First-principles data

rhombohedral LaAlO3 in R-3c, Si on Al's site, charge +1, S6 symmetry by RPBE at r2SCAN's lattice => average Si–O bond length over 6 bonds to the defect Si 1.819 Å